Calculated properties

RPBE on r2SCAN geometries gives Bi on N's site in ZrN in Fm-3m (rich limits set by the pure elements or spontaneous vacancies, ignoring other compounds) (remark: not checked against measurements) a solution energy of Bi under Zr-rich conditions, relative to bulk Bi of 7.87 eV and a solution energy of Bi under N-rich conditions, relative to bulk Bi of 9.84 eV.
HSE06 on r2SCAN geometries predicts that (10-10) cleavage through a layer of substitutional Al on Ga sites in GaN in P63mc (wurtzite, 1.51 Al atoms/nm² (1 per 4 primitive surface cells), charge-neutral supercell, cleaved across an interlayer spacing of 1.84 Å, both faces terminated by Ga and N) (remark: not checked against measurements) has an E_seg per Al atom (bulk → relaxed cleavage surface, negative values weaken cohesion) of -0.09 eV, a relative change in relaxed W_sep vs. the pure crystal of -0.6 % and a relaxed work of separation W_sep (both surfaces combined) of 3.56 J/m^2.
RPBE on r2SCAN geometries predicts that In interstitial in a-MoN (largest-void insertion with ionic relaxation, mean of the per-site values) (remark: not checked against measurements; a learned potential made the glass) has a dissolution energy relative to bulk In of 1.68 eV.
r2SCAN+rVV10 gives the band of the rock of NH2 bonded to Hf (the lower in wavenumber of 2 such; 2 modes per cell) at the reacting site before the step N-H* + N-Hf(NH2)3* → (N)2Hf(NH2)2* + NH3 (earlier: HfCl4 binds at N-H and loses Cl as HCl, then NH3 replaces the grafted group's Cl with NH2, releasing HCl (three times)) on AlN(10-10) with 1 ML NH2 atop surface Al and 1 ML H atop surface N (one per site) (lateral cell size 0.9 nm²) (remark: not checked against measurements; less sure, as it couples to atoms that were held) an infrared intensity per cell for polarization perpendicular to the surface of 18 km/mol.
HSE predicts that W at an interstitial site (W_i) in ordered In0.5Al0.5P in P-4m2 (remark: a lower state may be missing; a charge may not be stable; this method missed its lab check) has a highest stable defect charge state of 3 e.
HISS gives a substitutional Zn atom (Zn_C) in cubic diamond (C) (total spin moment of 3 μB in the +1 charge state and 2 μB in the 0 charge state) (remark: the spin is unsure; such values missed their lab check) a lattice relaxation energy in charge state +1, starting from the relaxed structure of charge state 0 of 0.20 eV, a S_HR in charge state +1, from the geometry of charge state 0 of 3.0, an energy of the effective phonon mode at charge +1, 1D configuration coordinate for the +1/0 transition of 66 meV, a lattice relaxation energy in charge state 0, starting from the relaxed structure of charge state +1 of 0.21 eV, a S_HR in charge state 0, from the geometry of charge state +1 of 2.9 and an energy of the effective phonon mode at charge 0, 1D configuration coordinate for the +1/0 transition of 71 meV.
rev-vdW-DF2 gives the band of the antisymmetric C-H stretch of CH2 bonded to C and Zn (mixed with the antisymmetric C-H stretch of CH3 bonded to C; one mode per cell) at the reacting site after the step ZnEt2 → ZnEt* + Et* on bare Ru(0001) (1.0 nm² cell) (remark: the product may have lower forms) a mean length of the bonds involved in the stretch of 1.104 Å.
DLPNO-CCSD(T)/CBS//B3LYP-D4 plus ωB97M-V/SMD solvation with no outer waters and a literature proton hydration energy gives the aqueous-phase deprotonation reaction [Pt(NH2OH)(H2O)3]²⁺ → [Pt(NH2OH)(OH)(H2O)2]⁺ + H⁺ (ligand, in any protonation state: hydroxylamine) (remark: the same calculation in ωB97M-V/SMD missed its lab check; the method's mean absolute error on like measurements is 4.4 log units) an acidity constant pK_a at 25 °C of -2.9.
r²SCAN gives layered hexagonal AlN (layers constrained to be planar) co-doped with 8.33% Ti on the cation sublattice and 8.33% C on the anion sublattice (σ = 0, single SQS configuration, Al44Ti4C4N44) (remark: not checked against measurements) an energy referenced to the wurtzite polymorph of 175.9 meV per formula unit.
r²SCAN predicts that Co on the Ni sublattice at the Σ7 (321)[-111] symmetric tilt GB of CsCl-ordered NiAl (solute swapped for a Ni atom 0.5 Å from the plane of the boundary, one per 0.92 nm² of boundary area) (remark: not checked against measurements) has an impurity segregation energy with respect to a substitutional lattice site in bulk NiAl (negative if bound) of 0.08 eV.
r2SCAN-D4/SMD//B3LYP-D4 predicts that the aqueous cleavage of the Si-Si bond of SiH(SiH3)F-SiH3 (a cluster model of silicon) by acid hydrolysis with H3O⁺ (3 further explicit waters, etchant at 1 mol/L, associative path) (remark: this method missed its lab check; probably too high, as the hydronium must stay beside the bond) has a Gibbs free energy barrier at 25 °C (largest rise from the reactants or any preceding minimum) of 150.2 kJ/mol and a base-10 logarithm of the per-bond Eyring rate in s⁻¹ at 25 °C and an etchant concentration of 1 mol L⁻¹ of -13.5.
harmonic transition-state theory on rev-vdW-DF2 predicts that H abstraction from CH3OH* forming CH2OH* and H* on Ir(211) functionalized with 1.6 acac per nm² (1.82 nm² cell, acac: acetylacetonate) (remark: this method missed its lab check on clean surfaces' barriers; the layer has a lower arrangement that the search missed; the layer rearranges into a higher form than its reference, and a lower one may exist; the search may have missed a lower arrangement of the layer; any barrier to entering the layer is left out) has a log10 of the reactive uptake coefficient at 300 °C, excluding site blocking by the layer of -0.4.
LDA on r2SCAN+rVV10 geometries predicts that a free-standing (011) film of 5 cation layers cut from polar orthorhombic (Pmn21) HfO2 (indexed on a 3.4 × 5.1 × 3.8 Å cell, at -1.5% biaxial strain, bare, faces named by its polarization as cut) (remark: not checked against measurements) has an energy of the corresponding bulk at the same strain with respect to unstrained monoclinic (P21/c) bulk of 99.3 meV per cation.
LAK on r2SCAN geometries predicts that an O atom (bonded to 4 Ga; to 3 Ga without the defect; 2.65 Å from the defect) at an O vacancy holding two H (charge 0; as two H on metals; the missing O was bonded to 3 Ga; nearest metals Ga at 1.8 Å, Ga at 2.1 Å, Ga at 2.2 Å, Zn at 3.4 Å and Ga at 3.5 Å) in amorphous Ga-Zn oxide (Ga:Zn = 2:1) (remark: such values missed their lab check; a learned potential made the glass) has an electric quadrupole coupling constant C_Q of the O-17 nucleus of 3.96 MHz.
r2SCAN+rVV10 gives a rearranged form of bare C54-TiSi2(001), after adsorbing 7.7 O per nm² (1.57 nm² cell) (remark: a rebuilt layer, which a real surface needn't reach; from a provisional projection) an ICOHP_avg of unbroken back bonds to Si and Ti (pre-modification, surface Ti that bonds to 1 added O) of -1.75 eV and a ⟨ICOHP⟩ after modification (intact back bonds to Si and Ti, surface Ti with 1 added O) of -1.61 eV.
HSE06 on r2SCAN+rVV10 geometries gives a CuAlP2S6 monolayer with the CuInP2S6 prototype structure (coherent reversal path at constant lattice) (remark: not checked against measurements; not at this method's own saddle) a barrier to ferroelectric switching of 146.66 meV per 10-atom cell.
r2SCAN+rVV10 predicts that an individual Sb atom on the (110) surface of Nb has a distance to the closest Nb atom at the transition state for the easiest surface hop of 2.74 Å, a height above the topmost atom of the clean surface at the saddle point of the lowest-barrier hop of 2.17 Å, an atoms-in-molecules (AIM) charge at the saddle point of the minimum-barrier hop of -0.72 e and an absolute Hirshfeld spin moment of the adatom at the saddle point of the easiest hop of 0.00 μ_B.
optB86b-vdW on r2SCAN geometries gives Ni diffusion by exchange with a vacancy in TiSi in Pnma (replacing silicon, paired with a silicon vacancy, with b < c < a) (remark: not checked against measurements; an upper bound; activation energies built on it missed their lab check) a diffusion barrier along [010] of 2.67 eV, an upper bound on the 3D migration barrier of 2.75 eV and an E_saddle,max (solute hops) − E_min (solute–vacancy pair) of 1.14 eV.
PBE0-D3(BJ)/SMD//B3LYP-D4 with no outer waters predicts that the aqueous conversion of [Ti(C7H5O3)(OH)(H2O)3]²⁺ (distorted octahedral, singlet, ligand bound by 1 carboxyl O and 1 phenolic O, protonated at carboxyl O) to [TiO(C7H6O3)(H2O)4]²⁺ (octahedral, singlet, ligand bound by 1 carboxyl O, protonated at carboxyl O and phenolic O) (balanced by liquid water; ligand, in any protonation state: salicylate) (remark: not checked against measurements) has a standard Gibbs energy difference (products − reactants) at 25 °C of 27.2 kJ/mol.
RPBE//rev-vdW-DF2 gives the reaction Si3H8* → SiH3SiH2* + SiH3* on Si-terminated PtSi(011) (axes b < a < c) precovered with 15.8 Si per nm² (simulation cell of 1.58 nm² in the surface plane) (remark: not checked against measurements; the surface itself rearranges; the layer rearranges into a lower form than its reference; the search may have missed a lower arrangement of the layer) a reaction energy for separately adsorbed reactants and products of -1.30 eV.
r²SCAN predicts that an O atom (bonded to 4 In; 3.00 Å from the defect) at an O vacancy (charge +2; the missing O was bonded to 3 In; nearest metals In at 2.1 Å, In at 2.2 Å, In at 2.4 Å, In at 2.8 Å and In at 3.3 Å) in amorphous In2O3 (remark: such values missed their lab check; a learned potential made the glass; the sign means little, as η is near 1) has an electric quadrupole coupling constant C_Q of the O-17 nucleus of 2.64 MHz and an EFG tensor asymmetry of 0.93.
r²SCAN gives a vanadium dopant on a Si site neighboring F at an interstitial site in 4H-SiC in P63mc (4H polytype, charge +2, on the Si site with 4 C at 1.88 to 1.89 Å, atom: F with 1 C at 1.46 Å and 1 V at 1.88 Å, part of the defect) a ground-state Bader charge of F of -0.70 e.
ωB97M-V//PBE0-D3(BJ) predicts that the gas-phase reaction In(NMe2)3 + NH3 → In(NH2)(NMe2)2 + HNMe2 (remark: not checked against measurements) has a free energy change ΔG for the reaction at 298 K, 1 bar of -22 kJ/mol and a free energy change ΔG for the reaction at 500 K, 1 bar of -33 kJ/mol.
CCSD(T)//ωB97X-D3(BJ) predicts that the gas-phase dissociation CoCp(PH3) → Co(PH3) + Cp (remark: not checked against measurements; some of this molecule's thresholds have a large triples correction; a ground state's spin is unsure) has a bond dissociation energy (BDE) at 0 K of 4.44 eV.
optB88-vdW//rev-vdW-DF2 predicts that RhF6 adsorbed on Si-terminated MnP-type RhSi(011) (axes b < a < c) precovered with 12.6 Si per nm² (1.58 nm² cell) (remark: the same calculation in rev-vdW-DF2 missed its lab check on clean surfaces; the surface itself rearranges; the layer rearranges into a higher form than its reference, and a lower one may exist; an adsorbed state may be short-lived; it may split as it lands; the search may have missed a lower arrangement of the layer) has an adsorption energy ΔE_ads (exothermic negative) of -8.14 eV.
HSE06 on r2SCAN geometries predicts that an In atom (bonded to 5 O and 1 H; to 5 O without the defect; 2.44 Å from the defect) at an O vacancy with one H 2.7 Å away (charge -1; as H on metal; the missing O was bonded to 4 In; the metals nearest to the vacant site are In at 1.9 Å, In at 2.3 Å, In at 2.6 Å, In at 2.7 Å and In at 2.8 Å) in amorphous In-Ga-Zn oxide (In:Ga:Zn = 3:1:1) (remark: such values missed their lab check, which had only other elements; a learned potential made the glass; it may ionize in a larger cell; metals trap two of the electrons, and in HSE06 such forms are almost never as stable as charge +1) has a ¹¹⁵In NMR quadrupolar coupling parameter C_Q of -191 MHz.
HISS gives an O vacancy in the interface region of SiO2 on relaxed Si0.75Ge0.25(001) (3.1 Å from interface 1 on the amorphous SiO2 side, site bound to 2 Si, Fermi energy at the Si0.75Ge0.25 valence band edge, chemical potential from molecular O2) (remark: one site in one model; not converged with the cell's size; not checked against measurements) a formation energy of the defect with charge q = +2 of 8.70 eV.
HSE gives a La dopant on a Zr site neighboring a N dopant on an O site (La_Zr–N_O) in monoclinic ZrO2 in P21/c (charge -1, spin 1/2, on the O site with 4 Zr at a mean 2.21 Å, about C1 symmetry, nucleus: O with 2 Zr at 1.98 to 2.07 Å and 1 La at 2.24 Å, 4.49 Å from the atom with the most spin) (remark: this charge is never the stable one) a ¹⁷O Fermi contact term of -8.20 MHz, a ¹⁷O anisotropic HFCC A_aniso (A∥ = A_iso + 2A_aniso) of -2.77 MHz, a ¹⁷O quadrupole coupling constant of 1.37 MHz, an asymmetry parameter of the electric-field-gradient (EFG) tensor of 0.29, a spin density integrated over the atom's Voronoi cell of 0.016 electrons and a spin-up minus spin-down s occupation in the atom's PAW sphere of 0.001 electrons.
HSE predicts that a Ga dopant on a Ti site neighboring an O vacancy defect (Ga_Ti–Vac_O) in rutile TiO2 (charge 0, spin 1/2, about C1 symmetry, nucleus: O with 3 Ti at 1.86 to 2.02 Å, 2.02 Å from the atom with the most spin) (remark: the defect's images may have set the spin's place) has a ¹⁷O Fermi contact term of 6.35 MHz, a ¹⁷O anisotropic HFCC A_aniso (A∥ = A_iso + 2A_aniso) of -2.90 MHz, a spin density integrated over the atom's Voronoi cell of 0.014 electrons, a spin-up minus spin-down s occupation in the atom's PAW sphere of -0.001 electrons and a local p-channel spin population (PAW-sphere projection) of -0.009 electrons.
r²SCAN gives an extra S atom in amorphous Ta2N (in one cell, at the most stable site, with nearby atoms Ta 2.51, Ta 2.52, Ta 2.52, Ta 2.56, Ta 2.61 Å away, without zero-point energy) (remark: not checked against measurements; a most stable site has a host atom moved to another place, and a lower one may have been missed; a learned potential made the glass) a solution energy per atom at the energetically most favourable site, relative to spin-triplet S2(g) of -3.37 eV.
rev-vdW-DF2 gives atomic H adsorbed on Rh(111) precovered with 9.9 H per nm² (1.01 nm² cell) a net QTAIM charge on the adsorbate of -0.14 e, a ΔΦ (after minus before adsorption) of -0.01 eV and an ω_max of the adsorbate (harmonic) of 1147 cm-1.
harmonic transition-state theory on RPBE//rev-vdW-DF2 predicts that O atom transfer from adsorbed CH3CCHC(CH3)O to the Al-terminated Ni2Al3(10-11) surface, leaving CH3CCHCCH3* has a log10 of the forward rate constant in s⁻¹ at 200 °C of 9.0, a log10 of the forward rate constant in s⁻¹ at 300 °C of 9.7, a log10 of the forward rate constant in s⁻¹ at 400 °C of 10.2 and a log10 of the reverse rate constant in s⁻¹ at 300 °C, per site at unit coverages of -2.9.